| formula | case | functional | remark | nuclear quadrupole interaction constant C_Q(¹¹⁵In) [MHz] | asymmetry parameter η of the electric field gradient tensor |
|---|---|---|---|---|---|
| amorphous In-Ga oxide (In:Ga = 3:1) | In atom (bonded to 6 O at 2.14 to 2.32 Å), defect-free, quenched sample 6 | DFT (r2SCAN) | such values missed their lab check, which had only other elements; a learned potential made the glass | 127 | 0.18 |